First-principles data

Q: What does r²SCAN give for a neutral N vacancy (site 3 of 8) in Sn2Si3GeN8 (Pm) (28-atom cell) (remark: doubtful)?
A: The theoretical widest band gap in the vicinity of the Fermi level is 1.281 eV.

Task: estimate the LDA result for B_Si in orthorhombic MgZnSiO4 (Imma) (substitution level 1/8) (remark: doubtful: it includes the strain energy of another functional's geometry).
Answer: substitution energy 3.94 eV

Task: estimate the PET-MAD-S 1.6 (machine-learned potential) result for a neutral Se vacancy (site 3 of 4) in a sheet of BiSb3Se4Te2 (20-atom cell, from the pure elements).
Answer: ΔE_f 1.52 eV

Q: What does WC give for the (100) surface of ZrO2 (P42/nmc) (3.6 Å film) (remark: doubtful: it includes the strain energy of another functional's geometry)?
A: The surface energy is 0.99 J/m².
Experiment gives ZrO2 (tetragonal, P42/nmc) a mean surface energy of 0.9 J/m² (nanostructure, surface enthalpy, nanocrystalline samples, area from XRD crystallite size, oxide melt solution calorimetry).

Task: estimate the HSE06@PBE result for an orthorhombic strontium dichloride(010) slab (Pnnm) (16.6 Å thick film).
Answer: E_vac − E_VBM 8.57 eV

Q: What does GGA-PBEsol give for a hexagonal ordered Ta0.5Nb0.5C(11-20) slab (P-6m2) (9.3 Å thick film)?
A: The workfunction is 4.16 eV.

Task: estimate the GGA-PBE result for neutral Vac_Na in hexagonal NaLiO (P63/mmc) (calculated in a cell of 24 atoms).
Answer: total magnetic moment per cell 1 μ_B and maximum site-projected spin moment 0.184 μ_B

Q: What does AM05 give for the (0001) surface of alpha-quartz GeO2 (P3221) (9.5 Å film)?
A: The surface energy is 0.64 J/m².

Q: What does SevenNet-l3i5 (machine-learned potential) give for a C54-titanium disilicide(001) slab (8.5 Å thick film)?
A: The surface energy is 1.62 J/m².

Q: What does GGA-PBEsol give for scheelite-type lutetium vanadate (I41/a)?
A: The heat of formation is -3.05 eV per atom.

Q: What does r2SCAN+D4 give for a nanosheet of rhombohedral BiSbTe3 (R3m) (3 monolayers)?
A: The directionally averaged hole effective mass (harmonic mean) is 0.188 m_0.

Q: What does GGA-PBE give for a rhombohedral MgInAlO4(11-20) slab (R3m) (4.9 Å thick film) (remark: doubtful: it includes the strain energy of another functional's geometry)?
A: The surface energy is 1.29 J/m².